DFT results

With DFT-PBEsol, we obtain for Cu3AsS4 in P-43m (+2% uniaxial strain along [110]) a density of states within about 0.2 eV of the Fermi level of 0.326 states/eV per atom, an energy relative to the unstrained cell of 1.673 meV/atom and a uniaxial stress, positive in tension of 1.505 GPa.
Calculations on AlNi2Cu3 in P6/mmm with DFT-HSE06 yield a volume of 12.8 Å³ per atom.
Calculations on bismuth oxytelluride (Bi2O2Te) in I4/mmm ((001) in-plane biaxial strain of +0.8%) with DFT-r2SCAN yield a volume of 20.5 Å³ per atom.
Calculations on HfMnRu2 in P4/mmm with DFT-HSE06 yield an energy of formation of -0.54 eV per atom.